Simulation summary

| Crystal | Symmetry | Theory | Result |
|---|---|---|---|
| monoclinic Ca2PtZn2 | C2/c | r²SCAN | elastic modulus c44 23.8 GPa; elastic modulus c55 44.3 GPa; elastic modulus c66 22.8 GPa; elastic modulus c15 -17.1 GPa; elastic modulus c25 13.9 GPa; elastic modulus c35 -13.9 GPa |
| tetragonal Sr2Pd3PtSi4 | P-4m2 | r²SCAN | elastic modulus c11 174 GPa; elastic modulus c12 53.3 GPa; elastic modulus c13 81.5 GPa; elastic modulus c33 143 GPa; elastic modulus c44 59.2 GPa; elastic modulus c66 23.2 GPa |
| orthorhombic La7PN5 | Cmcm | r²SCAN | elastic modulus c44 44.1 GPa; elastic modulus c55 52.8 GPa; elastic modulus c66 54.2 GPa |
| triclinic C24H32CdN4O14S2 | P-1 | r2SCAN+rVV10 | elastic modulus c44 13.3 GPa; elastic modulus c55 7.5 GPa; elastic modulus c66 15.9 GPa; elastic modulus c14 -5.4 GPa; elastic modulus c15 6.2 GPa; elastic modulus c16 -6.2 GPa |
| monoclinic Ba3Ga10GeO20 | C2/m | r²SCAN | elastic modulus c46 4.5 GPa |
| monoclinic AgBi6S9 | C2/m | r2SCAN+rVV10 | elastic modulus c11 63.1 GPa; elastic modulus c12 42.1 GPa; elastic modulus c13 38.7 GPa; elastic modulus c22 97.3 GPa; elastic modulus c23 33.5 GPa; elastic modulus c33 76.9 GPa |
| Rh3Ir4 | I4/mmm | r²SCAN | elastic modulus c11 645 GPa; elastic modulus c12 142 GPa; elastic modulus c13 225 GPa; elastic modulus c33 541 GPa; elastic modulus c44 237 GPa; elastic modulus c66 165 GPa |
| tetragonal Y2Pt3AuGe4 | P-4m2 | r²SCAN | elastic modulus c11 175 GPa; elastic modulus c12 105 GPa; elastic modulus c13 126 GPa; elastic modulus c33 175 GPa; elastic modulus c44 39.2 GPa; elastic modulus c66 21.6 GPa |
| monoclinic Sr2SiS4 | P2_1/m | r²SCAN | elastic modulus c46 -3.8 GPa |
| hexagonal CaGa2 | P6_3/mmc | r²SCAN | elastic modulus c11 128 GPa; elastic modulus c12 35.7 GPa; elastic modulus c13 29.0 GPa; elastic modulus c33 74.1 GPa; elastic modulus c44 62.8 GPa |
| HfCoRuIn | F-43m | r²SCAN | elastic modulus c11 269 GPa; elastic modulus c12 107 GPa; elastic modulus c44 103 GPa |
| cubic Sr6Al7O16 | I-43d | r²SCAN | elastic modulus c11 175 GPa; elastic modulus c12 62.6 GPa; elastic modulus c44 46.4 GPa |